* aqueous conversion of [TiOF(H2O)4]⁺ (distorted octahedral, singlet) to [TiF(OH)2(H2O)2]⁺ (trigonal bipyramidal, singlet), stoichiometry completed with H₂O(l): LC-ωPBE-D3(BJ)/SMD//B3LYP-D4 with no outer waters (remark: not checked against measurements) change in standard Gibbs free energy at 25 °C 16.7 kJ/mol
* aqueous conversion of [Ni(NH3)2(OH)(H2O)3]⁺ (octahedral, triplet) to [Ni(NH3)2(OH)(H2O)]⁺ (square planar, singlet), stoichiometry completed with H₂O(l): PBE0-D3(BJ)/SMD//B3LYP-D4 with no outer waters (remark: not checked against measurements) change in standard Gibbs free energy at 25 °C 46.2 kJ/mol